DFT results

According to r²SCAN+rVV10, the band of the antisymmetric Si-C stretch of CH3 bonded to Si (mixed with the Al-O stretch of OH bonded to two Al; rock of CH3 bonded to Si; 2 modes per cell) at the reacting site before the step O-SiMe3* + AlMe3 → O-AlMe2* + SiMe4 (earlier: SiMe3(NMe2) binds at O-H and loses NMe2 as HNMe2) on hydroxylated α-Al2O3(0001) with a bridging OH density of 15.3 nm⁻² (simulation cell of 1.4 nm²) (remark: such values missed their lab check in r2SCAN+rVV10) has an ω_harm (intensity-weighted mean) of 665 1/cm.
According to rev-vdW-DF2 on r²SCAN+rVV10 geometries, one Cl atom on free-standing monolayer h-BN with a Stone–Wales defect (incident from below and resting where it lands, relaxed defect with inequivalent faces) (remark: bonds of the sheet break open; new bonds form within the sheet; the atom heals the defect) has a total spin magnetic moment of 1 μB.